Computed values

Formula  Space group  System  Functional  Remark  Result
ZrSiO4  I41/amd  Al on Si's site next to a vacancy of O, in its lowest form at each charge  r²SCAN  the supercell may bias an open shell's anisotropy; not checked against measurements  algebraically smallest eigenvalue of Pij, the elastic dipole tensor, in the +2 charge state with EF at the valence-band edge (positive if the crystal expands) 2.4 eV; intermediate principal value of the elastic dipole tensor (positive = expansive) for charge state +2, Fermi level at the VBM 4.4 eV; elastic dipole tensor, max. principal value (q = +2, EF at VBM, > 0 for expansion) 16.4 eV
α-gallium mononitride  -  scandium at the gallium position adjacent to a nitrogen vacancy (ScGa–VN), global-minimum configuration found for each charge state  r²SCAN  not checked against measurements  algebraically smallest eigenvalue of Pij, the elastic dipole tensor, in the +1 charge state with EF at the valence-band edge (positive if the crystal expands) -1.2 eV; intermediate principal value of the elastic dipole tensor (positive = expansive) for charge state +1, Fermi level at the VBM 4.1 eV; elastic dipole tensor, max. principal value (q = +1, EF at VBM, > 0 for expansion) 8.1 eV
monoclinic hafnium(IV) oxide  P2_1/c  aluminum at the hafnium position adjacent to lanthanum at the hafnium position (AlHf–LaHf), global-minimum configuration found for each charge state  r²SCAN  not checked against measurements  algebraically smallest eigenvalue of Pij, the elastic dipole tensor, in the -2 charge state with EF at the valence-band edge (positive if the crystal expands) 1.1 eV; intermediate principal value of the elastic dipole tensor (positive = expansive) for charge state -2, Fermi level at the VBM 10.8 eV; elastic dipole tensor, max. principal value (q = -2, EF at VBM, > 0 for expansion) 26.1 eV
sinoite (disilicon dinitride oxide)  -  aluminum at the silicon position adjacent to an oxygen vacancy (AlSi–VO), global-minimum configuration found for each charge state  HSE  not checked against measurements  algebraically smallest eigenvalue of Pij, the elastic dipole tensor, in the +1 charge state with EF at the valence-band edge (positive if the crystal expands) -0.3 eV; intermediate principal value of the elastic dipole tensor (positive = expansive) for charge state +1, Fermi level at the VBM 9.4 eV; elastic dipole tensor, max. principal value (q = +1, EF at VBM, > 0 for expansion) 11.8 eV
α-aluminum(III) oxide  -  carbon at the oxygen position adjacent to gallium at the aluminum position (CO–GaAl), global-minimum configuration found for each charge state  r²SCAN  the supercell may bias an open shell's anisotropy; not checked against measurements  P_min (q = 0), lowest principal value of the elastic dipole tensor Pij (P > 0 for expansion) 9.8 eV; intermediate eigenvalue of the elastic dipole tensor in charge state 0 (positive for lattice expansion) 9.9 eV; maximum eigenvalue of the elastic dipole tensor Pij for q = 0 (positive = expansive) 19.2 eV
α-quartz silicon(IV) oxide  -  carbon at the oxygen position adjacent to gallium at the silicon position (CO–GaSi), global-minimum configuration found for each charge state  DD-r2SCAN  the supercell may bias an open shell's anisotropy; not checked against measurements  P_min (q = 0), lowest principal value of the elastic dipole tensor Pij (P > 0 for expansion) -15.7 eV; intermediate eigenvalue of the elastic dipole tensor in charge state 0 (positive for lattice expansion) 0.9 eV; maximum eigenvalue of the elastic dipole tensor Pij for q = 0 (positive = expansive) 16.5 eV
c-elemental silicon  -  gold substitutional adjacent to a bismuth substitutional (AuSi–BiSi), global-minimum configuration found for each charge state  r²SCAN  -  algebraically smallest eigenvalue of Pij, the elastic dipole tensor, in the -1 charge state with EF at the valence-band edge (positive if the crystal expands) 6.4 eV; intermediate principal value of the elastic dipole tensor (positive = expansive) for charge state -1, Fermi level at the VBM 12.7 eV; elastic dipole tensor, max. principal value (q = -1, EF at VBM, > 0 for expansion) 15.2 eV
alpha-calcium difluoride  -  sodium at the calcium position adjacent to hydrogen in an interstitial position (Na_Ca–H_i), global-minimum configuration found for each charge state  HSE  not checked against measurements  P_min (q = 0), lowest principal value of the elastic dipole tensor Pij (P > 0 for expansion) 0.2 eV; intermediate eigenvalue of the elastic dipole tensor in charge state 0 (positive for lattice expansion) 2.0 eV; maximum eigenvalue of the elastic dipole tensor Pij for q = 0 (positive = expansive) 5.6 eV
zinc-blende GaSb  F-43m  Te on Sb's site next to Zn on Ga's site, in its lowest form at each charge  HSE  not checked against measurements  P_min (q = 0), lowest principal value of the elastic dipole tensor Pij (P > 0 for expansion) 0.4 eV; intermediate eigenvalue of the elastic dipole tensor in charge state 0 (positive for lattice expansion) 0.7 eV; maximum eigenvalue of the elastic dipole tensor Pij for q = 0 (positive = expansive) 0.7 eV
4H-carborundum  -  beryllium at the silicon position adjacent to magnesium at the silicon position (BeSi–MgSi), global-minimum configuration found for each charge state  HSE  not checked against measurements  P_min (q = 0), lowest principal value of the elastic dipole tensor Pij (P > 0 for expansion) 0.4 eV; intermediate eigenvalue of the elastic dipole tensor in charge state 0 (positive for lattice expansion) 11.5 eV; maximum eigenvalue of the elastic dipole tensor Pij for q = 0 (positive = expansive) 13.2 eV
β-Ga2O3  C2/m  N on O's site next to Zr on Ga's site, in its lowest form at each charge  DD-r2SCAN  the pair may not be bound; not checked against measurements  algebraically smallest eigenvalue of Pij, the elastic dipole tensor, in the +2 charge state with EF at the valence-band edge (positive if the crystal expands) 0.7 eV; intermediate principal value of the elastic dipole tensor (positive = expansive) for charge state +2, Fermi level at the VBM 17.0 eV; elastic dipole tensor, max. principal value (q = +2, EF at VBM, > 0 for expansion) 19.4 eV
zircon-type hafnium(IV) silicate  -  lanthanum at the hafnium position adjacent to nitrogen at the oxygen position (LaHf–NO), global-minimum configuration found for each charge state  HSE  the pair may not be bound; not checked against measurements  algebraically smallest eigenvalue of Pij, the elastic dipole tensor, in the -2 charge state with EF at the valence-band edge (positive if the crystal expands) 29.9 eV; intermediate principal value of the elastic dipole tensor (positive = expansive) for charge state -2, Fermi level at the VBM 30.3 eV; elastic dipole tensor, max. principal value (q = -2, EF at VBM, > 0 for expansion) 35.9 eV